First-principles data

Ra2LuSbO6 (Fm-3m, No. 225) / r²SCAN / E_hull: 0.0 meV per atom / cohesive energy E_c: 5.56 eV/atom / volumetric mass density: 9.28 g/cc / formation energy E_f calculated with spin–orbit coupling (SOC): -2.867 eV/atom
K3LiSiO4 (P21/c, No. 14) / r²SCAN / E_hull: 0.0 meV per atom / cohesive energy E_c: 4.57 eV/atom / volumetric mass density: 2.63 g/cc
C10H11ClO2 (P-1, No. 2) / HSE / theoretical band gap: 4.0 eV
Ru2ZnSi (Cmcm, No. 63) / r²SCAN / occupation n_4d per Ru atom: 7.7 / ruthenium 4d band centre (filled states only, Fermi level at zero): -2.41 eV / occupation n_3d per Zn atom: 9.9 / zinc 3d band centre (filled states only, Fermi level at zero): -7.23 eV / occupation n_3p per Si atom: 2.7 / silicon 3p band centre (filled states only, Fermi level at zero): -4.44 eV
CeHfF7 (P21, No. 4) / r²SCAN+U / depth of the other spin channel's band edge below the valence band maximum: 4.33 eV / energy separation between the spin-up and spin-down conduction band minima: 0.84 eV
K2RuO3(OH)2 (P212121, No. 19) / r²SCAN / heat of formation: -1.4 eV/atom
MgRuIr2Ga4 (R-3m), 193Ir Mössbauer spectrum / r²SCAN / δ(Ir) relative to metallic Ir: -0.29 mm/s
NiFe(PO4)2 (R3, No. 146) / r²SCAN+U / theoretical rate of change of the minimum vertical gap with the natural logarithm of volume: -3.46 eV / relative change in magnetic moment per unit volumetric strain, (dM/M)/(dV/V): 0.09 / K: 105 GPa
PtAg5 (P-62m, No. 189) / r²SCAN / bulk elastic modulus: 124 GPa
VNi2Al5 (I4/mmm, No. 139) / r²SCAN / CIELAB lightness L*: 78 / CIE a*: 0.00 / yellowness (b*): 3 / C*: 3
Au2Zn4Ga (C2/m) / r²SCAN / real dielectric function ε_1(633 nm): -13 / imaginary permittivity ε″ at 633 nm: 31
Ti2TaSi2 (P4/mbm, No. 127) / r²SCAN / Bader volume averaged over Ti sites: 10.3 Å^3 / Bader volume averaged over Ta sites: 18.5 Å^3 / Bader volume averaged over Si sites: 18.5 Å^3
Hf3GeO8 (P-43m) / r²SCAN / occupation n_2p per O atom: 5.0 / centre of gravity of the occupied O 2p states with respect to the top of the valence band: -2.55 eV
V3Mo2B6 (Cmmm, No. 65) / r²SCAN / bulk elastic modulus: 305 GPa
Sr2N (Fd-3m, No. 227) / r²SCAN+rVV10 (remark: metallic, and in good metals electrons carry most of the heat) / B/G: 1.93 / longitudinal wave velocity: 4.01 km/s / shear-wave speed c_s: 2.22 km/s / mean sound velocity v_m: 2.47 km/s / Debye temp.: 242 K / minimum lattice thermal conductivity: 0.51 W/(m K)
C12H10Cl2HgN2O4 (P-1, No. 2) / r²SCAN+rVV10 / m_e* at 15° from b: 3.5 m₀ / electron effective mass m* along a direction tilted 17° from the reciprocal axis a*: 4.5 m₀